Simulation summary

r2SCAN+rVV10 gives 1L lead iodide contacted by titanium disulfide an unrelaxed work of adhesion of 0.198 J m-2, a monolayer–substrate separation of 3.44 angstrom, a work function Φ of the contact of 6.01 eV and a change in vacuum level upon adsorption of the 2D material of -0.199 eV.

r2SCAN+rVV10 predicts that monolayer PtSe2 on Cu3Au(111) has an unrelaxed work of adhesion of 0.926 J m-2, a monolayer–substrate separation of 2.49 angstrom, a work function Φ of the contact of 5.20 eV and a change in vacuum level upon adsorption of the 2D material of -0.361 eV.

r2SCAN+rVV10 predicts that monolayer ZrSe2 on NbS2 has an unrelaxed work of adhesion of 0.271 J m-2, a monolayer–substrate separation of 3.28 angstrom, a work function Φ of the contact of 6.29 eV and a change in vacuum level upon adsorption of the 2D material of -0.301 eV.

r2SCAN+rVV10 predicts that 1L platinum diselenide contacted by thallium(10-10) has an unrelaxed work of adhesion of 0.530 J m-2, a monolayer–substrate separation of 2.74 angstrom, a work function Φ of the contact of 3.68 eV and a change in vacuum level upon adsorption of the 2D material of 1.00 eV.